1. Hg₂MgS₂Se (space group No. 156), (112̄0) surface plane, 4.2 Å thick film: PBEsol mean distance to the nearest neighbour 2.388 Å, distance between the film's outermost nuclei 2.868 Å, shortest distance between two atoms 2.347 Å
2. GaN (gallium nitride), slab cut parallel to the (110) plane, roughly 10 Å in thickness, outermost Ga sites occupied by Sc: PBEsol mean distance to the nearest neighbour 1.951 Å, height between the outermost atoms 8.206 Å, distance from a replaced site to the nearest atom of the rest of the film 1.981 Å
3. HfS₂Se₂Ti (space group No. 6), free-standing 2D crystal, 1L: PBE+D3(BJ) mean distance to the nearest neighbour 2.494 Å, height between the outermost atoms 3.198 Å, lattice constant a 3.556 Å, lattice constant b 6.159 Å
4. HfS₄V (space group No. 10), free-standing 2D crystal, 1L: PBE+D3(BJ) mean distance to the nearest neighbour 2.424 Å, height between the outermost atoms 2.985 Å, lattice constant a 3.424 Å, lattice constant b 5.945 Å
5. triclinic ruthenium tetraphosphide, (0 0 1) surface plane, 4.6 Å thick film: LDA mean distance to the nearest neighbour 2.213 Å, distance between the film's outermost nuclei 4.003 Å, shortest distance between two atoms 2.181 Å
6. AgSe, (110) film, about 10 Å thick, with Br for the outermost Se: PBE mean distance to the nearest neighbour 2.561 Å, height between the outermost atoms 9.177 Å, distance from a replaced site to the nearest atom of the rest of the film 2.645 Å
7. CuO (cupric oxide) (space group No. 131), (1 0 1) surface plane, 10.3 Å thick film: PBE mean distance to the nearest neighbour 1.901 Å, distance between the film's outermost nuclei 8.743 Å, shortest distance between two atoms 1.845 Å
8. ordered CdS₀.₅Se₀.₅ (space group No. 156), (112̄0) surface plane, 8.6 Å thick film: PBE mean distance to the nearest neighbour 2.539 Å, distance between the film's outermost nuclei 7.018 Å, shortest distance between two atoms 2.475 Å
9. ordered ZnSe₀.₅S₀.₅ (space group No. 31), (1 0 0) surface plane, 3.9 Å thick film: PBEsol mean distance to the nearest neighbour 2.274 Å, distance between the film's outermost nuclei 2.471 Å, shortest distance between two atoms 2.238 Å
10. Mg3ZnO4 (space group I4/mmm), (100) surface, 4.3 Å film: PBE mean distance to the nearest neighbour 2.121 Å, distance between the film's outermost nuclei 2.332 Å, shortest distance between two atoms 2.115 Å
11. Sb2SeSTe (space group P2/m), sheet, 2 layers: PBE+D3(BJ) mean distance to the nearest neighbour 2.790 Å, height between the outermost atoms 16.78 Å, mean spacing of the layers 9.538 Å
12. CsCNS (space group Pnma), (100) surface, 11.9 Å film: r2SCAN mean distance to the nearest neighbour 1.791 Å, distance between the film's outermost nuclei 11.67 Å, shortest distance between two atoms 1.184 Å
13. Co₂PtSi₆ (space group No. 164), (101̄0) surface plane, 9.9 Å thick film: PBEsol mean distance to the nearest neighbour 2.284 Å, distance between the film's outermost nuclei 8.712 Å, shortest distance between two atoms 2.221 Å
14. NbScSi₂ (space group No. 26), (0 1 0) surface plane, 5.2 Å thick film: PBE mean distance to the nearest neighbour 2.533 Å, distance between the film's outermost nuclei 4.296 Å, shortest distance between two atoms 2.403 Å
15. ordered Ga₀.₅Al₀.₅As (space group No. 156), (112̄0) surface plane, 16.0 Å thick film: r2SCAN mean distance to the nearest neighbour 2.435 Å, distance between the film's outermost nuclei 14.41 Å, shortest distance between two atoms 2.394 Å
16. millerite (NiS) (space group R3m), (11-20) surface, 9.4 Å film: PBEsol mean distance to the nearest neighbour 2.182 Å, distance between the film's outermost nuclei 8.057 Å, shortest distance between two atoms 2.162 Å
17. Th2S3-type titanium(III) oxide, (1 0 0) surface plane, 3.9 Å thick film: PBEsol mean distance to the nearest neighbour 1.945 Å, distance between the film's outermost nuclei 3.702 Å, shortest distance between two atoms 1.860 Å
18. rhombohedral trinickel disulfide, (0001) surface plane, 4.8 Å thick film: PBE mean distance to the nearest neighbour 2.182 Å, distance between the film's outermost nuclei 3.952 Å, shortest distance between two atoms 2.172 Å
19. marcasite-type iron diphosphide, (0 1 0) surface plane, 11.3 Å thick film: r2SCAN (remark: doubtful) mean distance to the nearest neighbour 2.201 Å, distance between the film's outermost nuclei 10.03 Å, shortest distance between two atoms 2.131 Å
20. simple cubic germanium, (1 1 1) surface plane, 7.7 Å thick film: PBEsol mean distance to the nearest neighbour 2.565 Å, distance between the film's outermost nuclei 5.848 Å, shortest distance between two atoms 2.523 Å
21. InO₃Sc (space group No. 12), (1 0 0) surface plane, 5.7 Å thick film: PBEsol mean distance to the nearest neighbour 2.046 Å, distance between the film's outermost nuclei 4.175 Å, shortest distance between two atoms 1.973 Å
22. FeSbV (space group No. 216), (1 1 0) surface plane, 10.2 Å thick film: PBE (remark: doubtful) mean distance to the nearest neighbour 2.392 Å, distance between the film's outermost nuclei 8.680 Å, shortest distance between two atoms 2.225 Å
23. GeSSeSn (space group No. 26), (1 1 0) surface plane, 11.7 Å thick film: PBEsol mean distance to the nearest neighbour 2.498 Å, distance between the film's outermost nuclei 10.21 Å, shortest distance between two atoms 2.349 Å
24. MgCu2TiO4 (space group C2/m), (010) surface, 7.6 Å film: PBE mean distance to the nearest neighbour 1.869 Å, distance between the film's outermost nuclei 6.529 Å, shortest distance between two atoms 1.814 Å